DFT results

Within r2SCAN, Si substituting for Ge in Hf3Ru4Ge in Pmmm (1 in 4) is found to have a lattice constant a of 3.216 Å, a lattice constant b of 4.459 Å, a lattice constant c of 8.903 Å, a mean distance from the doped site to its 14 nearest neighbours of 2.873 Å and a change in volume per atom of -0.405 %.
Mn replacing Sb (MnSb) (site 2 of 2) in GeSb₂Te₄ in No. 160 (substitution level 1/8) was studied in r²SCAN+rVV10, where its lattice constant a equals 4.189 Å, its lattice constant c equals 42.51 Å, its mean distance from the doped site to its 6 nearest neighbours equals 2.930 Å and its change in volume per atom equals -2.421 %.
Within r2SCAN, P replacing Se (PSe) (site 1 of 3) in La₈Ge₃Se₅ in No. 166 (substitution level 1/10) is found to have a lattice constant a of 8.769 Å, a lattice constant c of 21.41 Å, a mean distance from the doped site to its 6 nearest neighbours of 3.022 Å and a change in volume per atom of -0.013 %.
Within r2SCAN, Ti₃TaSn₂ intermetallic in No. 164 is found to have a lattice constant a of 4.687 Å and a lattice constant c of 5.713 Å.